* elementary step IrCl(CO)₃* + B* → Ir(CO)₃* + BCl* on Ir(111): optB88-vdW//rev-vdW-DF2 (remark: the same calculation in rev-vdW-DF2 missed its lab check) E_act vs. separately adsorbed reactants 0.58 eV
* the reaction CHCHC* + O* → CCHC* + OH* on Rh(211): r2SCAN+rVV10//rev-vdW-DF2 (remark: the same calculation in rev-vdW-DF2 missed its lab check; a much lower path may exist; the slab's lower magnetic state isn't used) E_act vs. separately adsorbed reactants 1.64 eV
* the reaction CH3CH2OH* + F* → CH3CH2O* + HF* on Mo(110) precovered with 10.7 F per nm², 1.12 nm² cell: rev-vdW-DF2 (remark: this method missed its lab check on clean surfaces' barriers; the layer rearranges into a higher form than its reference, and a lower one may exist; the layer has a lower arrangement that the search missed) E_act vs. separately adsorbed reactants 0.89 eV
* reaction NH₃* + O* → NH₂* + OH* on Ru(0001) precovered with 11.8 O per nm², 1.02 nm² surface supercell: rev-vdW-DF2 (remark: this method missed its lab check on clean surfaces' barriers) E_act vs. separately adsorbed reactants 1.84 eV, reverse barrier referenced to the products adsorbed separately 0.90 eV, transition-state energy relative to that on the clean surface, both referenced to the gas phase 1.41 eV